Computed values

r²SCAN predicts that Ca on Ga's site next to S on N's site in wurtzite GaN (space group P63mc) (net spin 1 μB at charge +1 and 0 μB at charge 0) (remark: one charge would lose its carrier to a band; such values missed their lab check) has an effective phonon energy (charge +1, along the +1/0 configuration coordinate) of 22 meV, a relaxation energy (charge 0, from the geometry of charge +1) of 0.29 eV, a Huang Rhys factor (charge 0, from the geometry of charge +1) of 6.3, an effective phonon energy (charge 0, along the +1/0 configuration coordinate) of 32 meV and an emission width at 0 K (electron capture at charge +1) of 0.33 eV.

r2SCAN+rVV10//rev-vdW-DF2 gives Al(CH₃)₃* ⟶ Al(CH₃)₂* + CH₃* on Al/Ni-terminated NiAl(110) with a Cp areal density of 3.7 per nm² (lateral cell area: 1.64 nm²) (remark: the same calculation in rev-vdW-DF2 missed its lab check on clean surfaces' barriers; an adsorbed state may be short-lived; the barrier may be too high, as the path starts above the reactants' lowest state; the saddle has no imaginary mode on a rigid slab; the saddle is mainly another motion than the bond's breaking) a reverse activation barrier from the separately adsorbed products of 0.97 eV.

LAK on r2SCAN geometries gives a Ga atom (bonded to 4 O; 1.53 Å from the defect) at an O vacancy (charge 0; the missing O was bonded to 3 Ga; nearest metals Ga at 1.5 Å, Ga at 1.6 Å, Ga at 2.6 Å, In at 3.1 Å and Ga at 3.4 Å) in a-In-Ga-O (cation ratio In:Ga = 1:2) (remark: such values missed their lab check; a learned potential made the glass) a quadrupole coupling C_Q of ⁷¹Ga of -10.9 MHz.

LAK on r2SCAN geometries gives a Ga atom (bonded to 4 O; to 5 O without the defect; 3.84 Å from the defect) at an O vacancy (charge +2; the missing O was bonded to 3 Ga; nearest metals Ga at 2.0 Å, Ga at 2.2 Å, Ga at 2.2 Å, Ga at 3.1 Å and Ga at 3.6 Å) in a-Ga-Zn-O (cation ratio Ga:Zn = 5:1) (remark: such values missed their lab check; a learned potential made the glass) a quadrupole coupling C_Q of ⁷¹Ga of 33.4 MHz.

r2SCAN + Landauer transport predicts that the N-terminated rock-salt TaN(111) / Si-terminated fluorite CoSi2(111) junction (bottom-to-top order, 13:9 surface-cell match, maximum strain 0.3%, 14° twist between close-packed rows of successive crystals) (remark: this method missed its lab check on sharp joins of pure metals; an idealized interface; a form of nearly equal energy has another resistance; a layer is distorted or partly rebuilt) has a specific resistance of 8.69 fΩ m², a mean electron reflection probability (incident from the lower TaN) of 93.8 %, a mean electron reflection probability (incident from the upper CoSi2) of 87.5 % and a Landauer conductance per area of 0.1042 ×10¹⁵ S/m².

optB88-vdW on rev-vdW-DF2 geometries predicts that an ordered monolayer of the silanetriol C18H40O3Si (O-H* + R-Si(OH)3 → O-Si(OH)2R* + H2O, R = octadecyl) on hydroxylated monoclinic HfO₂(001) surface carrying 7.6 bridging OH per nm² (grafting density 3.79 molecules/nm², 1 per simulation cell) (remark: not checked against measurements; the silanes aren't cross-linked) has a reaction energy per molecule (from the uncoated surface and the gas, negative if favourable) of -3.25 eV.

PBEsol on HSE06 geometries predicts that a pair made of N substituting for O and Ge substituting for Al in corundum (aluminium oxide) (charge -1, spin 1/2, about C1 symmetry, nucleus: O with 3 Al at 1.81 to 1.94 Å and 1 Ge at 2.20 Å, 2.2 Å from the atom with the most spin) (remark: this charge is never the stable one) has an isotropic ¹⁷O hyperfine coupling a of -43.3 MHz, an axial ¹⁷O hyperfine coupling b (A∥ = a + 2b) of -8.18 MHz, a quadrupole coupling eQVzz/h of ¹⁷O of 1.94 MHz and a net spin on the atom (in its Voronoi cell) of 0.055 electrons.

r2SCAN on r2SCAN+rVV10 geometries predicts that reacted SiH2 (split into SiH (on Rh) and H (on Rh)) on bare Rh(111) (coverage 1.01 per nm²) (remark: other products may be lower) has a work function with the adsorbate of 5.03 eV.

PBEsol gives adsorbed Zn cluster of size n = 2 on Ti(0001) (lowest-energy 3D or upright configuration) (remark: the program warned about an electronic state; the slab's magnetism may be an artefact) a shortest Zn-Zn distance within the cluster of 2.47 Å, a shortest distance to a surface Ti atom of 2.63 Å, a net Hirshfeld spin moment on the cluster of 0.0 μB and an adhesion energy against the free cluster frozen in this shape (positive if bound) of 2.43 eV.

rev-vdW-DF2 gives the reaction CH2NH* → CH2* + NH* on Si/Ti-terminated Ti5Si3(0001) (remark: not checked against measurements; the program warned about an electronic state) a reaction energy (each species adsorbed separately) of -1.67 eV.

HISS predicts that the Ta interstitial in beta-silicon nitride (net spin moment: 3 μB for charge +2, 2 μB for charge +1) (remark: from an extrapolated curve; such barriers missed their lab check, and real ones can be far lower) has a classical capture barrier from the configuration-coordinate curves (electron capture at charge +2) of 2.40 eV.

PBEsol on HSE06 geometries predicts that an oxygen divacancy in IGZO (InGaZnO₄) (space group P2/m) (Ga and Zn ordered in rows, charge +1, spin 1/2, on the O site with 3 In and 1 Zn at a mean 2.12 Å and the O site with 3 In and 1 Zn at a mean 2.12 Å, about C2h symmetry, nucleus: O with 1 Ga at 1.95 Å and 3 In at 2.18 to 2.26 Å, 2.18 Å from the atom with the most spin, mean of 4 alike) (remark: this charge is never the stable one) has an isotropic ¹⁷O hyperfine coupling a of -17.6 MHz, an axial ¹⁷O hyperfine coupling b (A∥ = a + 2b) of -3.49 MHz, a quadrupole coupling eQVzz/h of ¹⁷O of -1.68 MHz and a net spin on the atom (in its Voronoi cell) of 0.025 electrons.

HSE06 ΔSCF on r2SCAN+rVV10 geometries gives a Mo atom (bonded to 2 O and 2 Cl, and to S of the surface) of intact adsorbed MoO2Cl2 on bare zinc-blende ZnS(110) (coverage 0.82 × 10¹⁴ cm⁻²) (remark: its lab check passed, but had no case like this; its calibration, in a metal, may not carry over; less sure, as electrons probably drifted into a level that the hole pulls down; functionals disagree widely; less sure for a transition metal in a compound) a core-level Mo 3d5/2 binding energy (from the vacuum level of the adsorbate-free surface, calibrated to one measured line) of 238.30 eV.

PBEsol predicts that the band of the umbrella of CH3 bonded to Si (one mode per cell) at the reacting site after the step SiMe3(NMe2) → SiMe3* + NMe2* on bare W(110) (1.1 nm² cell) (remark: not checked against measurements; the product may have lower forms) has an infrared intensity (per cell, field normal to the surface) of 1.6 km/mol.

r²SCAN predicts that B on C's site next to a vacancy of Si in 4H-SiC (space group P63mc) (on the hexagonal site of C and the hexagonal site of Si, net spin 0 μB at charge +1 and 1 μB at charge 0) (remark: one charge is never the lowest (negative U); the same atoms are lower as another defect; the spin is unsure; it has rearranged away from the named sites; such values missed their lab check) has a relaxation energy (charge +1, from the geometry of charge 0) of 0.53 eV, a Huang Rhys factor (charge +1, from the geometry of charge 0) of 12, an effective phonon energy (charge +1, along the +1/0 configuration coordinate) of 38 meV, a relaxation energy (charge 0, from the geometry of charge +1) of 0.51 eV, a Huang Rhys factor (charge 0, from the geometry of charge +1) of 11 and an effective phonon energy (charge 0, along the +1/0 configuration coordinate) of 40 meV.

ωB97M-V//ωB97X-D3(BJ) predicts that the gas-phase formation of PtH₃F₃ and BH₂F from PtH₂F₄ and BH₃ via ligand exchange (remark: not checked against measurements; a species has a lower, rearranged form; strong spin-orbit coupling is left out) has a reaction enthalpy at 298 K of 109.0 kJ/mol, a Gibbs energy of reaction at 100 °C and 1 bar of 99.1 kJ/mol, a Gibbs energy of reaction at 200 °C and 1 bar of 96.7 kJ/mol, a Gibbs energy of reaction at 300 °C and 1 bar of 94.4 kJ/mol and a Gibbs energy of reaction at 400 °C and 1 bar of 92.0 kJ/mol.

rev-vdW-DF2 predicts that the band of the antisymmetric N-C stretch of CH3 bonded to N (mixed with the rock of CH3 bonded to N; 3 modes per cell) at the reacting site after the step Zr-O-H* + Hf(NMe2)4 → Zr-O-Hf(NMe2)3* + HNMe2 (earlier: ZrCl4 binds at O-H and loses Cl as HCl, then H2O replaces the grafted group's Cl with OH, releasing HCl (three times)) on hydroxylated (101) face of α-cristobalite SiO₂ with 4.9 OH nm⁻² present as single silanols (A_cell = 1.6 nm²) (remark: the product may have lower forms) has a mean length of the stretching bonds of 1.458 Å.

PBE0-D3(BJ)//ωB97X-D3(BJ) gives gaseous SbH2(NHtBu) (name: (tert-butylamido)dihydridoantimony) (remark: not checked against measurements) a vertical ionization energy of 8.32 eV.

r2SCAN+rVV10 predicts that an M-phase (P21/c) ZrO₂ (1̄11) film with 6 layers of metal ions and vacuum on both sides (unpassivated slab, 1 Hf in place of Zr per 44 Å² in-plane cell, dopants in the second cation plane from the surface) (remark: this method missed its lab check) has a segregation energy from the film's middle (negative if favorable) of -0.007 eV per Hf.

DD-PBE0 predicts that Si self-diffusion along the Σ19 (331)[1-10] symmetric tilt grain boundary in diamond-cubic Si (charge 0) (remark: not checked against measurements) has a migration barrier of the Si self-interstitial (along [1-10]) of 0.25 eV and a migration barrier of the Si self-interstitial (along [11-6]) of 1.31 eV.

LAK on r2SCAN geometries gives an In atom (bonded to 5 O; to 6 O without the defect; 2.57 Å from the defect) at an O vacancy holding one H (charge -1; as H on metal; the missing O was bonded to 2 In and 2 Ga; nearest metals Ga at 1.8 Å, In at 2.3 Å, In at 2.6 Å, Ga at 3.4 Å and Ga at 3.5 Å) in a-In-Ga-O (cation ratio In:Ga = 3:1) (remark: such values missed their lab check, which had only other elements; a learned potential made the glass; the structure isn't a minimum in HSE06; it may ionize in a larger cell; metals trap two of the electrons, and in HSE06 such forms are almost never as stable as charge +1; includes a lasting rearrangement of the glass; the sign means little, as η is near 1) a quadrupole coupling C_Q of ¹¹⁵In of 210 MHz.

r2SCAN+rVV10 gives I/Ge(100), coverage 7.8 I nm⁻², adsorbed on the clean p(2×2) buckled-dimer reconstruction (A = 1.28 nm² per surface cell) (remark: a rebuilt layer, which a real surface needn't reach) a mean Bader charge before the modification (lifted surface Ge bonded to 2 I of the added atoms) of 0.03 e and a mean Bader charge after the modification (lifted surface Ge bonded to 2 I of the added atoms) of 0.47 e.

RPBE predicts that isolated Ag_ad on Pt(111) (biaxial tension, ε = 3%) (remark: not checked against measurements) has a hopping diffusion barrier in the easiest direction of 0.117 eV.

PBE0-D3(BJ) on r2SCAN+rVV10 geometries predicts that the reaction B-O + HCl → B-Cl + H-O of one molecule with one B-O bond in BSG dielectric containing four boron atoms per 15 silicon atoms (represented by Si₃₀B₈O₇₂) (one bond selected for low E_product, r = 1.37 Å, θ(B–O–B) = 130°, nearest neighbors of attacked B: 3 O, of leaving O: 2 B) (remark: not checked against measurements; the glass is a bond-switching model) has an energy of the molecule beside the bond before it reacts (relative to the free gas and the empty glass) of -0.43 eV.

PBE0-D3(BJ)/SMD//B3LYP-D4 gives acid hydrolysis of the Ti–N bond by aqueous H₃O⁺ in the TiF₃-NH₂ cluster model of an oxidized titanium nitride surface (3 additional explicit water molecules, 1 M etchant, hydrolysis) (remark: this method missed its lab check; the change with temperature is unreliable; the metal has fewer neighbors than in many solids, so may react far more easily than its film; the metal may hold too few waters; ωB97M-V's barriers on metals are below measured ones) a log10 of the Eyring rate per bond in s⁻¹ (80 °C, 1 mol/L of etchant) of 2.5 and a log10 of the Eyring rate per bond in s⁻¹ (160 °C, 1 mol/L of etchant) of 4.5.

ωB97M-V/SMD//B3LYP-D4 gives the aqueous cleavage of the Ta-O bond of TaO(OH)2-OTaO(OH)2 (a cluster model of Ta2O5) by H3PO4 (1 further explicit water, etchant at 1 mol/L, a path on which the metal first binds the new group) (remark: this method missed its lab check; includes the metal's uptake of water; the metal may hold too few waters; forms with a further bridge, which can be much lower, were left out) an electronic energy of the reactant complex relative to the separated reactants of -99.7 kJ/mol, an electronic energy of the first transition state relative to the separated reactants (Ta-O forms) of -106.4 kJ/mol, an electronic energy of the first intermediate relative to the separated reactants (with the bond whole and a new group other than water on the metal) of -151.1 kJ/mol, an electronic energy of the second transition state relative to the separated reactants (Ta-O forms and H transfer) of -137.8 kJ/mol, an electronic energy of the second intermediate relative to the separated reactants (with the bond whole and a new group other than water on the metal) of -166.7 kJ/mol and an electronic energy of the third transition state relative to the separated reactants (Ta-O breaks) of -102.1 kJ/mol.

r²SCAN predicts that a pair made of C substituting for S and C substituting for S in molybdenite (molybdenum(IV) sulfide) (space group P6₃/mmc) (2H polytype, at the measured lattice, charge -1, D3h symmetry, local vibrational mode: the highest of 5, shared by the defect's C and C) has an isotope shift of the harmonic wavenumber (¹³C in place of ¹²C at both of the defect's C) of -26.1 cm-1.

r²SCAN predicts that a free-standing 1.71 nm diameter [100] nanowire of niobium phosphide (NbP) (space group I4₁md) (48 atoms per unit cell, composition Nb₂₄P₂₄) (remark: magnetic here, unlike the bulk, perhaps spuriously) has a density of states at the Fermi level of 0.430 states/(eV atom).

CCSD(T)//ωB97X-D3(BJ) gives the gas-phase protolysis Sn(CH3)(NH2)3 + NH3 → Sn(NH2)4 + CH4 (remark: the same calculation in ωB97M-V missed its lab check on activation energies; its basis overbinds saddles with such heavy atoms, so the barrier is probably too low) an activation enthalpy at 298 K (from separated reactants, singlet path) of 151.1 kJ/mol.

r²SCAN gives an O atom (bonded to 1 In and 3 Zn; 3.39 Å from the defect) at interstitial H (charge -1; as H on metal; nearest metals Zn at 1.6 Å, Zn at 1.7 Å, Zn at 2.4 Å, Zn at 2.5 Å and In at 3.1 Å) in a-In-Zn-O (cation ratio In:Zn = 1:5) (remark: such values missed their lab check; a learned potential made the glass; usually not the lowest form at this charge; the sign means little, as η is near 1) a quadrupole coupling C_Q of ¹⁷O of 1.65 MHz and a field-gradient asymmetry η of 0.95.

ωB97M(2) with measured sublimation enthalpies and rev-vdW-DF2's formation energy of the solid predicts that the reaction Ni(iPr-amd)2(g) + 2 SiH4(g) → NiSi2(s) + 2 CH3CH(CH3)NCHCH3(g) + 2 CH3CN(g) + C2H4(g) + 5 H2(g) (iPr-amd: N,N'-diisopropylacetamidinate) (remark: the same calculation in ωB97M-V missed its lab check) has a reaction enthalpy at 298 K of 1.24 eV.

r2SCAN+rVV10 predicts that GaSe-type AlS in a parallel bilayer, interlayer slip from the AbbA BccB to the AbbA CaaC stacking (stacking sequence read from the bottom up, capital letters denote anions) (remark: not checked against measurements) has a 2D elastic constant C11 of one layer of 95.1 N/m and a 2D elastic constant C12 of one layer of 24.0 N/m.